crystal; theory; specific grain-boundary energy [J/m^2]; GB excess volume [Å]
(21-30) GB in Ru (model 2); PET-MAD (a learned potential); 1.61; 0.207